Relaxed structures from a DFT study of the reaction Ru(cymene)(chd)* → Ru(cyclo[C(CH(CH2)(CH3))CHCHC(CH3)CHCH])(chd)* + H* on Ru(10-15) precovered with 0.6 cymene per nm²

They can include metastable forms and reference structures, such as a clean host or a free molecule. Learned potentials proposed many of the starting structures, and made any amorphous part.

A slab (C10H14Ru100), relaxed in rev-vdW-DF2 with the first 50 atoms held:
124
Lattice="14.2115 0 0 -6.4626 11.9131 0 0 0 25" pbc="T T F"
Ru 7.378 0.919 6
Ru 6.086 3.301 6
Ru 4.793 5.684 6
Ru 3.501 8.067 6
Ru 2.208 10.449 6
Ru 0.273 0.148 6.134
Ru -1.02 2.53 6.134
Ru -2.312 4.913 6.134
Ru -3.605 7.296 6.134
Ru -4.897 9.678 6.134
Ru 4.793 1.058 6.803
Ru 3.501 3.441 6.803
Ru 2.208 5.824 6.803
Ru 0.916 8.206 6.803
Ru -0.377 10.589 6.803
Ru 11.899 0.287 6.937
Ru 10.607 2.67 6.937
Ru 9.314 5.053 6.937
Ru 8.022 7.435 6.937
Ru 6.729 9.818 6.937
Ru 2.208 1.198 7.607
Ru 0.916 3.581 7.607
Ru -0.377 5.963 7.607
Ru -1.669 8.346 7.607
Ru -2.962 10.729 7.607
Ru 9.314 0.427 7.741
Ru 8.022 2.81 7.741
Ru 6.729 5.192 7.741
Ru 5.437 7.575 7.741
Ru 4.144 9.957 7.741
Ru -0.377 1.338 8.411
Ru -1.669 3.72 8.411
Ru -2.962 6.103 8.411
Ru -4.254 8.485 8.411
Ru -5.547 10.868 8.411
Ru 6.729 0.567 8.544
Ru 5.437 2.949 8.544
Ru 4.144 5.332 8.544
Ru 2.852 7.714 8.544
Ru 1.559 10.097 8.544
Ru 11.25 1.477 9.214
Ru 9.957 3.86 9.214
Ru 8.665 6.242 9.214
Ru 7.372 8.625 9.214
Ru 6.08 11.008 9.214
Ru 4.144 0.706 9.348
Ru 2.852 3.089 9.348
Ru 1.559 5.471 9.348
Ru 0.267 7.854 9.348
Ru -1.026 10.237 9.348
Ru 8.669 1.62 10.019
Ru 7.382 4.006 10.018
Ru 6.088 6.387 10.007
Ru 4.798 8.767 10.01
Ru 3.503 11.147 10.016
Ru 1.569 0.852 10.114
Ru 0.279 3.232 10.113
Ru -1.015 5.617 10.112
Ru -2.308 7.996 10.112
Ru -3.605 10.377 10.112
Ru 6.078 1.758 10.781
Ru 4.779 4.144 10.794
Ru 3.494 6.52 10.793
Ru 2.204 8.905 10.796
Ru 0.915 11.278 10.772
Ru 13.173 0.977 10.932
Ru 11.88 3.361 10.93
Ru 10.587 5.743 10.932
Ru 9.296 8.127 10.933
Ru 8.003 10.507 10.933
Ru 3.474 1.88 11.647
Ru -0.414 9.038 11.643
Ru -1.724 11.409 11.629
Ru 10.595 1.121 11.727
Ru 9.305 3.503 11.726
Ru 2.183 4.262 11.654
Ru 8.003 5.882 11.742
Ru 0.887 6.652 11.652
Ru 6.71 8.261 11.745
Ru 5.411 10.647 11.748
Ru 0.872 2.018 12.335
Ru -0.415 4.404 12.328
Ru -1.714 6.783 12.335
Ru -3.005 9.165 12.335
Ru -4.3 11.547 12.335
Ru 7.982 1.233 12.499
Ru 6.675 3.656 12.47
Ru 5.384 6.018 12.465
Ru 4.094 8.388 12.473
Ru 2.85 10.744 12.475
Ru 12.585 2.207 13.081
Ru 11.297 4.58 13.082
Ru 10 6.963 13.083
Ru 8.704 9.346 13.084
Ru 7.411 11.733 13.083
Ru 4.152 3.831 13.229
Ru 2.906 6.191 13.228
Ru 1.602 8.521 13.227
Ru 5.404 1.395 13.273
Ru 0.262 10.879 13.277
H 7.347 4.136 14.348
C 8.364 1.39 14.669
H 9.311 1.932 14.692
C 1.976 11.866 14.816
H 2.984 11.421 14.859
C 7.155 2.084 15.064
C 7.218 3.579 15.336
C 0.876 11.091 15.307
C -0.402 11.773 15.315
C 6.003 1.314 15.379
H 5.046 3.92 15.428
H 9.397 3.802 15.537
H 1.917 9.207 15.56
H -1.267 11.23 15.702
H 5.172 1.771 15.919
C 5.972 4.152 15.999
C 1.101 9.796 16.038
C 8.478 3.981 16.117
H 6.043 5.246 16.052
H 0.189 9.182 16.059
H 8.442 5.055 16.347
H 5.84 3.755 17.019
H 8.545 3.42 17.064
H 1.421 9.977 17.08
